orthorhombic BaLaGa4 [Immm]
functional: r²SCAN
absorption of a small sphere in water (400 to 700 nm): 15 μm²/μm³
absorption of a small sphere in water (700 to 1350 nm): 7.1 μm²/μm³

HfZr2Sn2 [P4/mbm]
functional: r²SCAN
absorption of a small sphere in water (400 to 700 nm): 15 μm²/μm³
absorption of a small sphere in water (700 to 1350 nm): 6.1 μm²/μm³

tetragonal AcFePH [P4/nmm]
functional: r²SCAN
absorption of a small sphere in water (400 to 700 nm): 13 μm²/μm³
absorption of a small sphere in water (700 to 1350 nm): 4.2 μm²/μm³

orthorhombic IrGe2 [Pnnm]
functional: r²SCAN
absorption of a small sphere in water (400 to 700 nm): 10 μm²/μm³
absorption of a small sphere in water (700 to 1350 nm): 7.9 μm²/μm³

ScZr2TaC4 [P2/m]
functional: r²SCAN
absorption of a small sphere in water (400 to 700 nm): 15 μm²/μm³
absorption of a small sphere in water (700 to 1350 nm): 6.4 μm²/μm³

Pd6Sn2As [P-62m]
functional: r²SCAN
absorption of a small sphere in water (400 to 700 nm): 18 μm²/μm³
absorption of a small sphere in water (700 to 1350 nm): 4.3 μm²/μm³

BaInGa2Sn [Imm2]
functional: r²SCAN
absorption of a small sphere in water (400 to 700 nm): 11 μm²/μm³
absorption of a small sphere in water (700 to 1350 nm): 4.4 μm²/μm³

hexagonal Ba2Mg6Zn3 [P-62m]
functional: r²SCAN
absorption of a small sphere in water (400 to 700 nm): 27 μm²/μm³
absorption of a small sphere in water (700 to 1350 nm): 3.3 μm²/μm³

AgInSn [Ima2]
functional: r²SCAN
absorption of a small sphere in water (400 to 700 nm): 8.6 μm²/μm³
absorption of a small sphere in water (700 to 1350 nm): 1.9 μm²/μm³

monoclinic Ni8SiAs2 [C2/m]
functional: r²SCAN
absorption of a small sphere in water (400 to 700 nm): 19 μm²/μm³
absorption of a small sphere in water (700 to 1350 nm): 5.0 μm²/μm³

tetragonal Y4Ru3Ag [P4/mmm]
functional: r²SCAN
absorption of a small sphere in water (400 to 700 nm): 21 μm²/μm³
absorption of a small sphere in water (700 to 1350 nm): 7.1 μm²/μm³

Zr6NiC4 [Cmcm]
functional: r²SCAN
absorption of a small sphere in water (400 to 700 nm): 15 μm²/μm³
absorption of a small sphere in water (700 to 1350 nm): 6.7 μm²/μm³

trigonal Hf2NiCu3In2 [P3m1]
functional: r²SCAN
absorption of a small sphere in water (400 to 700 nm): 12 μm²/μm³
absorption of a small sphere in water (700 to 1350 nm): 6.1 μm²/μm³

rhombohedral Y4IrPd2 [R-3m]
functional: r²SCAN
absorption of a small sphere in water (400 to 700 nm): 24 μm²/μm³
absorption of a small sphere in water (700 to 1350 nm): 6.9 μm²/μm³

trigonal Ti3PO2 [P-3m1]
functional: r²SCAN
absorption of a small sphere in water (400 to 700 nm): 27 μm²/μm³
absorption of a small sphere in water (700 to 1350 nm): 3.7 μm²/μm³

tetragonal BaSrIrO4 [I4mm]
functional: r²SCAN
absorption of a small sphere in water (400 to 700 nm): 5.6 μm²/μm³
absorption of a small sphere in water (700 to 1350 nm): 14 μm²/μm³

trigonal ScHf3Sn2C2 [P3m1]
functional: r²SCAN
absorption of a small sphere in water (400 to 700 nm): 14 μm²/μm³
absorption of a small sphere in water (700 to 1350 nm): 6.4 μm²/μm³

tetragonal YPd2Pt [P4/mmm]
functional: r²SCAN
absorption of a small sphere in water (400 to 700 nm): 9.6 μm²/μm³
absorption of a small sphere in water (700 to 1350 nm): 6.0 μm²/μm³

tetragonal Ag6GaSb [P4/mmm]
functional: r²SCAN
absorption of a small sphere in water (400 to 700 nm): 19 μm²/μm³
absorption of a small sphere in water (700 to 1350 nm): 3.0 μm²/μm³

tetragonal Ti2AuSn [I4/mmm]
functional: r²SCAN
absorption of a small sphere in water (400 to 700 nm): 15 μm²/μm³
absorption of a small sphere in water (700 to 1350 nm): 4.2 μm²/μm³

monoclinic Y8NiSn2 [C2/m]
functional: r²SCAN
absorption of a small sphere in water (400 to 700 nm): 19 μm²/μm³
absorption of a small sphere in water (700 to 1350 nm): 6.1 μm²/μm³

rhombohedral SrLa2Ir [R-3m]
functional: r²SCAN
absorption of a small sphere in water (400 to 700 nm): 30 μm²/μm³
absorption of a small sphere in water (700 to 1350 nm): 7.0 μm²/μm³

Ni4Be3Si [R-3m]
functional: r²SCAN
absorption of a small sphere in water (400 to 700 nm): 28 μm²/μm³
absorption of a small sphere in water (700 to 1350 nm): 5.6 μm²/μm³

orthorhombic Y3Au4Al4 [Immm]
functional: r²SCAN
absorption of a small sphere in water (400 to 700 nm): 24 μm²/μm³
absorption of a small sphere in water (700 to 1350 nm): 6.3 μm²/μm³

rhombohedral Mg3IrZn8 [R3m]
functional: r²SCAN
absorption of a small sphere in water (400 to 700 nm): 9.8 μm²/μm³
absorption of a small sphere in water (700 to 1350 nm): 3.1 μm²/μm³

orthorhombic Sr2Zn5Sn [Cmcm]
functional: r²SCAN
absorption of a small sphere in water (400 to 700 nm): 19 μm²/μm³
absorption of a small sphere in water (700 to 1350 nm): 5.5 μm²/μm³

tetragonal Y2Au2Sn [P4_2/mnm]
functional: r²SCAN
absorption of a small sphere in water (400 to 700 nm): 17 μm²/μm³
absorption of a small sphere in water (700 to 1350 nm): 4.1 μm²/μm³

orthorhombic LaIn6Bi [Cmmm]
functional: r²SCAN
absorption of a small sphere in water (400 to 700 nm): 11 μm²/μm³
absorption of a small sphere in water (700 to 1350 nm): 2.3 μm²/μm³

hexagonal Ti3SnB [P6_3/mmc]
functional: r²SCAN
absorption of a small sphere in water (400 to 700 nm): 13 μm²/μm³
absorption of a small sphere in water (700 to 1350 nm): 5.7 μm²/μm³

rhombohedral Y3Zr3TaN8 [R-3m]
functional: r²SCAN
absorption of a small sphere in water (400 to 700 nm): 4.8 μm²/μm³
absorption of a small sphere in water (700 to 1350 nm): 28 μm²/μm³

orthorhombic Ba2CaAl2Ge2 [Immm]
functional: r²SCAN
absorption of a small sphere in water (400 to 700 nm): 13 μm²/μm³
absorption of a small sphere in water (700 to 1350 nm): 4.3 μm²/μm³

hexagonal Mg4In3 [P6_3/m]
functional: r²SCAN
absorption of a small sphere in water (400 to 700 nm): 4.2 μm²/μm³
absorption of a small sphere in water (700 to 1350 nm): 1.0 μm²/μm³